Relaxed structures from a DFT study of Ge on In's site at the perfect screw dislocation in InP (F-43m)

They can include metastable forms and reference structures, such as a clean host or a free molecule. Learned potentials proposed many of the starting structures, and made any amorphous part.

The defect in the dipole's cell (GeIn287P288, charge +1), relaxed in r2SCAN:
576
Lattice="22.1075 -20.4519 2.0873 21.4886 20.4519 -2.0897 0 0 16.707" pbc="T T T"
In 31.322 10.635 -1.02
P 14.398 9.721 -0.796
P 28.905 9.811 -0.809
In 14.392 7.164 -0.705
P 26.481 6.431 -0.607
P 21.647 9.806 -0.569
In 16.804 10.591 -0.636
In 24.054 10.68 -0.61
P 16.803 13.148 -0.602
In 26.462 14.105 -0.635
P 19.252 6.375 -0.545
In 21.655 7.251 -0.523
P 24.05 13.236 -0.538
In 19.207 14.023 -0.508
In 19.288 3.823 -0.386
P 19.186 16.577 -0.344
In 21.584 17.462 -0.323
In 42.371 0.418 0.029
P 21.494 20.007 -0.022
In 6.022 0.496 0.108
In 31.231 0.575 0.147
P 26.753 -3.797 0.409
In 14.701 -3.076 0.411
P 5.916 3.035 0.417
In 37.381 3.749 0.446
In 29.167 -2.937 0.51
P 34.959 2.831 0.616
P 12.349 -4.051 0.737
In 8.326 3.846 0.679
In 12.286 -6.569 0.818
P 8.329 6.414 0.783
P 31.631 -7.218 0.859
In 32.564 7.24 0.93
P 10.749 9.776 1.018
P 32.555 9.796 1.034
In 10.747 7.209 1.131
P 9.838 -7.26 1.183
In 34.026 -6.368 1.236
In 13.172 10.588 1.25
P 33.986 -3.769 1.338
In 30.1 3.978 1.308
P 30.124 6.503 1.266
In 27.698 10.685 1.319
P 13.235 2.889 1.377
P 15.617 6.337 1.419
P 27.701 13.249 1.41
P 11.153 -0.616 1.52
In 18.025 7.203 1.528
In 25.275 7.284 1.497
P 18.019 9.76 1.467
P 25.281 9.838 1.462
In 20.426 10.633 1.522
In 15.58 14.002 1.47
P 4.945 -3.788 1.646
In 36.427 -3.029 1.637
In 7.342 -2.878 1.565
P 27.743 3.009 1.624
In 15.632 3.778 1.58
P 22.875 6.404 1.569
P 20.417 13.189 1.578
In 22.823 14.064 1.57
P 20.515 2.968 1.728
In 22.917 3.85 1.715
P 22.791 16.616 1.747
P 36.241 -0.481 1.98
In 13.462 0.381 2.001
In 27.697 0.443 1.973
P 18.209 -0.464 2.109
P 25.33 -0.421 2.058
In 20.6 0.423 2.057
In 38.685 0.386 2.091
In 2.384 0.454 2.085
P 7.238 -0.358 2.173
P 20.799 -17.487 2.407
In 23.203 -16.601 2.414
P 23.1 -3.838 2.388
In 18.287 -3.014 2.384
In 25.5 -2.957 2.446
P 15.888 -3.891 2.525
P 38.625 2.926 2.5
In 4.715 3.875 2.522
P 23.179 -14.046 2.564
In 18.329 -13.262 2.606
In 25.588 -13.177 2.644
In 20.735 -9.826 2.613
P 20.726 -7.268 2.557
In 23.132 -6.393 2.566
P 15.914 -14.139 2.713
P 18.324 -10.702 2.667
P 25.588 -10.616 2.67
P 28.003 -7.179 2.72
In 15.897 -6.445 2.665
P 30.463 -3.758 2.709
In 11.039 -3.021 2.696
In 27.996 -9.741 2.813
P 9.556 3.122 2.839
In 33.787 3.782 2.838
In 13.491 -9.851 2.889
P 13.492 -7.299 2.923
In 30.425 -6.336 2.906
P 33.788 6.347 2.959
In 9.487 0.586 3.089
In 31.274 0.613 3.135
In 31.333 10.676 3.16
P 35.283 -7.305 3.301
In 8.628 -6.335 3.316
P 11.985 6.345 3.27
P 31.344 3.144 3.368
In 11.992 3.773 3.391
In 28.901 7.302 3.398
P 14.382 9.762 3.385
P 28.911 9.855 3.395
P 8.665 -3.762 3.515
In 32.832 -3.018 3.533
In 14.395 7.197 3.475
In 16.797 10.605 3.54
In 26.463 14.091 3.531
P 19.245 6.357 3.632
P 26.499 6.438 3.572
P 21.648 9.793 3.606
In 24.056 10.668 3.565
P 16.789 13.165 3.572
P 24.052 13.224 3.635
P 37.676 -3.892 3.698
P 16.863 2.92 3.715
In 26.518 3.884 3.701
In 21.649 7.237 3.652
In 19.198 14.033 3.67
In 3.704 -2.952 3.78
In 40.077 -3.016 3.839
P 24.124 3.003 3.825
In 19.272 3.8 3.79
P 19.166 16.59 3.836
In 21.569 17.472 3.86
P 29.038 -0.359 4.039
P 39.991 -0.466 4.113
In 16.899 0.383 4.133
In 24.188 0.457 4.141
P 14.461 -0.486 4.248
P 3.535 -0.418 4.164
P 21.813 -0.443 4.158
In 35.249 0.384 4.231
In 42.386 0.42 4.165
In 5.907 0.454 4.249
P 21.46 20.018 4.165
P 24.421 -17.452 4.483
In 19.556 -16.651 4.514
P 19.5 -3.873 4.481
In 21.897 -2.989 4.459
In 19.522 -6.426 4.644
P 26.74 -3.786 4.581
In 14.637 -3.031 4.586
P 5.942 3.017 4.595
P 19.548 -14.093 4.679
P 26.8 -14.022 4.738
In 21.959 -13.214 4.659
P 21.953 -10.655 4.704
In 24.364 -9.782 4.745
P 17.118 -7.3 4.738
P 24.359 -7.221 4.674
In 29.138 -2.886 4.659
P 32.934 -0.601 4.714
In 37.421 3.781 4.651
In 14.717 -13.275 4.839
In 17.124 -9.855 4.771
In 26.768 -6.348 4.775
In 29.209 -13.172 4.925
P 14.718 -10.724 4.93
P 29.207 -10.615 4.918
P 12.196 -3.775 4.887
P 35.019 2.895 4.856
In 8.326 3.962 4.9
P 31.635 -7.25 5.038
In 12.234 -6.366 4.989
P 8.315 6.495 4.973
In 32.549 7.225 5.091
In 31.628 -9.811 5.152
P 10.751 9.79 5.198
P 32.551 9.785 5.202
In 10.754 7.226 5.305
P 9.835 -7.212 5.367
In 34.08 -6.563 5.403
P 30.132 6.429 5.448
P 34.141 -4.041 5.489
In 13.171 10.594 5.467
In 27.681 10.705 5.503
P 13.221 2.828 5.59
In 30.125 3.869 5.555
P 15.611 6.315 5.59
P 18.02 9.755 5.635
P 25.276 9.832 5.642
P 27.681 13.257 5.598
In 7.367 -2.925 5.715
P 22.871 6.405 5.747
In 18.02 7.193 5.702
In 25.274 7.276 5.666
In 20.428 10.63 5.694
P 20.424 13.189 5.746
In 15.58 13.99 5.665
In 22.832 14.068 5.741
P 4.956 -3.807 5.813
In 36.495 -3.075 5.813
P 27.725 3.036 5.799
In 15.623 3.749 5.768
P 20.501 2.965 5.906
In 22.897 3.853 5.894
P 22.807 16.623 5.912
In 9.462 0.55 6.041
In 27.829 0.496 6.112
P 18.197 -0.479 6.205
P 36.56 -0.532 6.183
P 25.43 -0.398 6.236
In 20.577 0.417 6.194
P 7.122 -0.418 6.299
In 38.895 0.401 6.273
In 2.369 0.452 6.297
In 13.359 0.346 6.435
In 18.269 -3.023 6.541
P 20.79 -17.488 6.575
In 23.196 -16.608 6.583
P 23.118 -3.827 6.576
In 25.518 -2.938 6.632
P 23.179 -14.052 6.738
P 20.735 -7.259 6.742
In 23.142 -6.385 6.748
P 15.873 -3.908 6.657
P 38.672 2.927 6.685
In 4.711 3.874 6.672
In 18.338 -13.246 6.787
In 25.588 -13.179 6.821
P 25.581 -10.622 6.846
In 20.743 -9.817 6.795
In 15.893 -6.461 6.823
P 30.408 -3.799 6.845
P 15.928 -14.114 6.905
P 18.333 -10.688 6.853
P 27.987 -7.207 6.891
In 13.485 -9.858 7.022
In 27.994 -9.768 6.985
P 13.479 -7.303 7.018
P 32.929 -0.599 6.981
P 9.544 2.985 6.967
In 33.744 3.793 7.048
In 30.401 -6.361 7.068
In 11.045 -3.126 7.13
P 33.771 6.356 7.136
In 31.323 10.65 7.332
In 32.832 -3.124 7.448
P 11.97 6.339 7.441
In 8.608 -6.349 7.511
In 11.943 3.773 7.542
In 28.889 7.303 7.534
P 35.274 -7.3 7.558
P 11.154 -0.612 7.612
In 14.393 7.164 7.649
P 14.399 9.721 7.558
P 28.9 9.849 7.563
P 8.616 -3.793 7.731
P 31.336 3.029 7.652
P 26.493 6.429 7.747
In 16.805 10.589 7.716
In 24.059 10.68 7.742
In 26.465 14.102 7.723
P 19.255 6.375 7.811
In 21.659 7.248 7.831
P 21.652 9.804 7.785
P 16.804 13.147 7.75
P 24.052 13.235 7.816
In 19.208 14.022 7.844
P 37.669 -3.907 7.92
In 3.723 -2.943 7.948
P 16.897 2.935 7.902
In 26.504 3.875 7.886
In 40.066 -3.024 8.036
P 24.109 3.001 8.001
In 19.295 3.823 7.974
P 19.187 16.576 8.009
In 21.586 17.461 8.03
In 35.145 0.346 8.145
P 3.622 -0.403 8.34
P 21.772 -0.437 8.321
P 28.931 -0.417 8.278
In 17.106 0.406 8.308
In 24.164 0.451 8.274
P 21.496 20.006 8.331
P 14.775 -0.532 8.401
P 39.991 -0.48 8.373
In 42.375 0.417 8.381
In 6.023 0.495 8.461
In 21.877 -2.983 8.628
In 31.246 0.597 8.56
P 24.413 -17.45 8.659
In 19.584 -16.634 8.699
P 19.477 -3.865 8.653
In 21.969 -13.21 8.834
In 19.509 -6.421 8.819
P 26.752 -3.802 8.762
In 14.703 -3.073 8.766
P 5.916 3.034 8.769
In 37.397 3.747 8.815
P 19.56 -14.082 8.855
P 26.804 -14.02 8.916
P 21.959 -10.654 8.882
In 17.11 -9.848 8.949
In 24.368 -9.784 8.925
P 17.1 -7.289 8.917
P 24.361 -7.226 8.853
In 29.164 -2.93 8.861
In 14.702 -13.253 9.017
In 26.77 -6.359 8.952
P 34.982 2.827 9.014
In 8.326 3.846 9.031
In 29.206 -13.149 9.135
P 14.691 -10.691 9.106
P 29.212 -10.593 9.107
P 12.351 -4.045 9.092
P 8.329 6.414 9.136
P 31.63 -7.218 9.211
In 12.289 -6.561 9.173
In 31.639 -9.789 9.334
In 32.555 7.241 9.265
P 10.749 9.776 9.371
P 32.554 9.796 9.384
P 9.841 -7.247 9.539
In 10.747 7.21 9.484
In 34.026 -6.371 9.588
P 30.118 6.505 9.613
In 13.171 10.588 9.603
P 33.989 -3.773 9.688
P 13.235 2.89 9.732
In 30.087 3.983 9.724
In 27.699 10.686 9.693
P 15.618 6.337 9.773
In 25.278 7.289 9.835
P 18.02 9.76 9.82
P 25.281 9.842 9.82
P 27.702 13.25 9.777
In 15.581 13.999 9.823
In 7.343 -2.878 9.92
P 11.153 -0.614 9.875
In 15.633 3.779 9.936
P 22.879 6.405 9.927
In 18.025 7.203 9.881
In 20.426 10.634 9.873
P 20.417 13.189 9.931
In 22.823 14.064 9.923
P 4.946 -3.791 10.002
In 36.431 -3.036 9.989
P 27.731 3.004 9.964
P 20.519 2.969 10.096
In 22.921 3.85 10.091
P 22.791 16.616 10.101
P 36.253 -0.488 10.327
In 27.69 0.439 10.315
P 25.324 -0.424 10.408
In 13.462 0.382 10.356
In 20.6 0.423 10.412
In 38.694 0.383 10.443
In 2.386 0.453 10.438
P 18.209 -0.465 10.464
P 7.238 -0.358 10.527
P 23.098 -3.84 10.742
In 18.287 -3.015 10.739
P 20.804 -17.487 10.759
In 23.207 -16.601 10.767
In 25.497 -2.96 10.796
P 23.181 -14.046 10.918
P 20.725 -7.269 10.912
In 23.131 -6.394 10.92
P 15.888 -3.893 10.88
P 38.647 2.921 10.859
In 4.718 3.875 10.876
In 18.33 -13.262 10.96
In 25.589 -13.177 10.998
P 18.324 -10.702 11.022
P 25.588 -10.616 11.025
In 20.734 -9.827 10.968
In 15.897 -6.447 11.019
P 15.915 -14.141 11.064
P 28.002 -7.18 11.076
P 30.462 -3.76 11.059
In 11.039 -3.02 11.051
In 13.491 -9.854 11.238
In 27.996 -9.742 11.167
P 9.554 3.123 11.192
In 33.762 3.789 11.228
P 13.492 -7.302 11.276
In 30.425 -6.338 11.258
P 33.775 6.343 11.301
In 9.486 0.588 11.443
In 31.246 0.612 11.537
In 31.332 10.665 11.511
P 11.984 6.346 11.623
P 35.282 -7.305 11.655
In 8.629 -6.334 11.674
In 11.99 3.774 11.744
In 28.901 7.262 11.743
P 14.381 9.763 11.738
In 14.393 7.198 11.828
P 28.918 9.821 11.767
P 8.665 -3.761 11.872
In 32.832 -3.022 11.877
P 31.238 3.161 11.897
P 26.491 6.448 11.926
In 16.796 10.606 11.893
In 24.051 10.671 11.919
P 16.788 13.165 11.926
In 26.46 14.094 11.89
In 26.561 3.903 12.039
P 19.244 6.357 11.987
In 21.646 7.24 12.003
P 21.645 9.796 11.96
P 24.05 13.225 11.99
In 19.197 14.033 12.023
P 37.678 -3.896 12.051
In 3.704 -2.953 12.135
P 16.861 2.919 12.072
In 19.268 3.8 12.149
In 40.079 -3.019 12.192
P 24.166 3.011 12.198
P 19.165 16.589 12.191
In 21.568 17.471 12.214
P 29.016 -0.382 12.39
P 39.995 -0.469 12.468
P 3.535 -0.419 12.519
P 21.819 -0.438 12.513
In 16.898 0.381 12.488
In 42.389 0.419 12.519
In 24.193 0.461 12.492
P 21.459 20.018 12.521
P 14.46 -0.489 12.602
In 35.256 0.365 12.571
In 5.907 0.454 12.603
P 24.423 -17.453 12.837
P 19.503 -3.872 12.835
In 21.9 -2.986 12.813
In 19.572 -16.65 12.87
P 26.736 -3.788 12.934
In 14.635 -3.035 12.941
P 5.942 3.016 12.95
P 19.551 -14.093 13.032
In 21.961 -13.213 13.013
P 24.357 -7.221 13.028
In 19.521 -6.427 12.998
In 29.136 -2.904 13.016
In 37.433 3.78 12.996
P 26.801 -14.022 13.092
P 21.954 -10.654 13.058
In 17.119 -9.859 13.125
In 24.364 -9.781 13.1
P 17.116 -7.304 13.092
In 26.766 -6.349 13.13
P 32.938 -0.605 13.055
In 14.719 -13.284 13.188
P 12.195 -3.782 13.242
P 35.029 2.879 13.198
In 29.21 -13.172 13.278
P 14.71 -10.733 13.283
P 29.208 -10.615 13.272
In 12.231 -6.375 13.343
In 8.326 3.962 13.254
P 8.316 6.495 13.327
P 31.635 -7.25 13.391
In 32.551 7.171 13.447
In 31.629 -9.811 13.506
P 32.526 9.738 13.553
P 10.751 9.79 13.552
P 9.833 -7.223 13.723
In 10.754 7.226 13.659
In 34.08 -6.561 13.757
P 34.138 -4.037 13.842
P 30.121 6.267 13.813
In 13.171 10.596 13.82
P 13.217 2.826 13.942
Ge 30.125 3.88 13.91
P 15.609 6.315 13.943
In 27.678 10.697 13.857
In 25.264 7.282 14.019
P 18.017 9.756 13.989
P 25.271 9.835 13.997
In 20.424 10.633 14.047
P 27.68 13.249 13.952
In 15.58 13.991 14.02
In 7.366 -2.925 14.07
P 27.884 3.102 14.131
In 15.618 3.749 14.121
P 22.867 6.407 14.1
In 18.017 7.195 14.055
P 20.421 13.191 14.1
In 22.829 14.069 14.095
P 4.954 -3.805 14.17
In 36.496 -3.079 14.166
In 22.906 3.855 14.249
P 20.509 2.966 14.26
P 22.805 16.624 14.267
In 9.461 0.549 14.395
P 36.56 -0.535 14.535
In 20.58 0.418 14.548
In 27.869 0.512 14.458
P 18.198 -0.481 14.559
P 25.455 -0.358 14.587
In 38.895 0.399 14.625
P 7.122 -0.419 14.654
In 2.368 0.453 14.651
In 13.357 0.344 14.788
P 20.798 -17.489 14.932
In 23.201 -16.608 14.938
P 23.132 -3.811 14.93
In 18.267 -3.026 14.895
P 15.871 -3.916 15.01
In 25.534 -2.912 14.983
P 38.672 2.926 15.035
In 4.712 3.874 15.027
P 23.181 -14.052 15.092
In 18.34 -13.245 15.139
In 20.744 -9.812 15.148
P 20.739 -7.253 15.096
In 23.148 -6.373 15.101
In 25.589 -13.179 15.175
P 18.333 -10.687 15.206
P 25.582 -10.621 15.199
P 27.988 -7.206 15.245
In 15.884 -6.471 15.177
P 30.41 -3.801 15.201
P 15.928 -14.115 15.257
In 27.995 -9.767 15.339
P 32.936 -0.595 15.312
P 9.543 2.984 15.322
In 33.738 3.797 15.342
In 13.468 -9.885 15.376
P 13.469 -7.325 15.371
In 30.403 -6.364 15.423
In 11.043 -3.13 15.483
P 33.778 6.354 15.497
In 32.832 -3.12 15.805
P 31.271 3.071 15.816
P 11.97 6.338 15.795
P 35.273 -7.297 15.912
In 8.607 -6.355 15.864
In 11.942 3.772 15.896
In 28.884 7.259 15.905
P 11.153 -0.615 15.964
P 8.615 -3.798 16.085
P 37.667 -3.905 16.276
In 3.72 -2.939 16.302
P 16.893 2.933 16.252
P 24.147 3.005 16.338
In 26.55 3.888 16.253
In 40.064 -3.023 16.39
In 35.144 0.343 16.497
P 28.912 -0.421 16.625
In 24.173 0.457 16.631
P 39.986 -0.479 16.729
P 3.621 -0.401 16.694
P 21.781 -0.431 16.674
In 17.104 0.405 16.66
P 14.773 -0.535 16.752
P 24.414 -17.45 17.015
P 19.481 -3.862 17.006
In 21.882 -2.979 16.982
In 19.585 -16.634 17.051
P 19.56 -14.082 17.208
In 21.969 -13.209 17.187
P 21.959 -10.653 17.234
P 24.362 -7.223 17.206
In 19.51 -6.418 17.172
P 26.804 -14.02 17.27
In 17.108 -9.846 17.302
In 24.368 -9.782 17.277
P 17.1 -7.288 17.27
In 26.771 -6.356 17.304
In 14.709 -13.25 17.372
In 29.207 -13.149 17.489
P 14.689 -10.691 17.461
P 29.213 -10.593 17.461
In 31.64 -9.789 17.688
